According to HSE06 hybrid DFT, CaHg2O2 [No. 12] has a calculated least direct gap of 2.48 eV.

At the r2SCAN meta-GGA level, Cr2B(0 1 1) surface [No. 70] (spin polarization neglected) shows a work function of 4.27 eV. As measured, Cr2B (Fddd) has a work function of 2.46 eV (extrapolated to 0 K from linear high-temperature dependence).

According to r2SCAN meta-GGA, Ti21Mo7N30 [No. 162] (remark: the magnetic order is undecided) has a largest atomic moment of 0.59 μB, a magnetisation of 0.02 T, a size of the spin polarisation at Fermi level of 8 % and a lead of parallel spins over the best other order of 0.0 meV per magnetic atom.

At the r2SCAN meta-GGA level, ZrNb2N3 [No. 194] shows a net moment of 0.00 μB/atom.

At the r²SCAN+rVV10 level, ordered Cd1.5Zn3.5Cl8 [No. 6] shows a bulk modulus of 19 GPa.

At the r²SCAN+rVV10 level, LiLaC [No. 123] shows an energy of formation of 0.19 eV/atom.

According to r2SCAN meta-GGA, CuRuO4 [No. 65] has a net moment of 0.00 μB/atom.

At the TASK level, zircon-type HfSiO4 shows a calculated band gap of 6.83 eV. When HfSiO4 (amorphous) is measured, the band gap is 6.0 eV.

At the HSE06 hybrid DFT level, Rb2KRh2I9 [No. 164] shows a calculated band gap of 1.63 eV.

According to r2SCAN meta-GGA, LaTiN2 [P4/nmm] has a mean surface energy of the equilibrium shape of 1.30 J/m², a share of the equilibrium shape on its main form of face of 29 %, a flatness of the equilibrium shape of 1.12, an elongation of the equilibrium shape of 1, a sphericity of the equilibrium shape of 0.96 and a formation energy of a 5 nm particle of -1.534 eV per atom.

According to r2SCAN meta-GGA, Na5InO4 [No. 59] has a shear modulus of 24 GPa and a Young's modulus of 63 GPa.

At the r²SCAN+rVV10 level, BaCa2Pb4S7 [No. 12] shows a density of 5.71 g/cm³, an energy above competing phases of 22 meV/atom and a cohesive energy of 4.31 eV/atom.

According to r²SCAN+rVV10, full-Heusler Fe2NbGa has a largest atomic moment of 2.16 μB, a magnetisation of 0.00 T, a size of the spin polarisation at Fermi level of 0.00 % and a lead of parallel spins over the best other order of -71.9 meV per magnetic atom.

At the r2SCAN meta-GGA level, aragonite-type PbCO3 shows a shear modulus of 23 GPa and a Young's modulus of 62 GPa.

At the r2SCAN meta-GGA level, MnGa6(0 0 1) surface [No. 11] shows a work function of 4.17 eV.

At the r2SCAN meta-GGA level, ZnIr2S4 [No. 62] shows a density of 7.96 g/cm³, an energy above competing phases of 113 meV/atom and a cohesive energy of 4.46 eV/atom.

According to r2SCAN meta-GGA, CsPt4 [No. 194] has an energy of formation of -0.04 eV/atom.

At the r2SCAN meta-GGA level, interstitial H in monoclinic HfO2 [P21/c] shows a binding energy of one added H atom of -2.66 eV, a volume that one added H atom takes up of 0.9 Å³ and a change of the cell's net moment with one H atom added of 1 μB.

At the r2SCAN meta-GGA level, the (0001) surface of Ir5Si4 [R-3m] shows a surface energy of 0.73 J/m2.

At the r²SCAN+rVV10 level, CeThO4(1 1 2) surface [No. 141] shows an ionization energy of 6.34 eV.

At the r²SCAN+rVV10 level, ordered LiGa0.5Al0.5Te2(1 1 0) surface [No. 82] shows a surface energy of 0.46 J/m2.

According to r2SCAN meta-GGA, FeVO4 [No. 215] has a mean linear thermal expansion at 300 K in the full quasi-harmonic approximation by r2SCAN of -0.2 10⁻⁶/K and a share of the positive part of the expansion at 300 K that modes with a negative Grüneisen parameter cancel, by r2SCAN of 109 %.

According to r2SCAN meta-GGA, Mo3Sb7 [No. 229] (spin polarization neglected) has a density of 8.51 g/cm³, a cohesive energy of 3.47 eV/atom and a states at Fermi level of 0.90 per eV per atom.

According to r2SCAN meta-GGA, Bi2CuSbO4(TeO3)2(1 1 1) surface [No. 2] has a surface energy of 0.42 J/m2.

According to r2SCAN meta-GGA, Mg6Hf9N16(1 0 -5) surface [No. 12] has a surface energy of 1.42 J/m2.

At the r²SCAN, from the Fermi surface level, ordered IrGa0.5Al0.5 [No. 225] shows a mean plasma frequency of 4.59 eV.

At the r2SCAN meta-GGA level, Ba6CdNi2W3O18 [No. 164] shows an energy of formation of -2.62 eV/atom.

According to DFT (PBEsol), MgTi2O4(1 3 0) surface [No. 63] has a surface energy of 1.21 J/m2.

According to r2SCAN meta-GGA, Os2Al2Si [No. 107] has a calculated least direct gap of 0.23 eV.

At the r²SCAN+rVV10 level, B3 CaTe shows a net moment of 0.00 μB/atom.

At the r²SCAN+rVV10 level, Zn2Sb6Te4Se5S2 [No. 164] shows a bulk modulus of 36 GPa.

At the r2SCAN meta-GGA level, LiTcP [No. 129] shows a mean surface energy of the equilibrium shape of 0.89 J/m², a share of the equilibrium shape on its main form of face of 55 %, a flatness of the equilibrium shape of 2.74, an elongation of the equilibrium shape of 1, a sphericity of the equilibrium shape of 0.78 and a formation energy of a 5 nm particle of -0.486 eV per atom.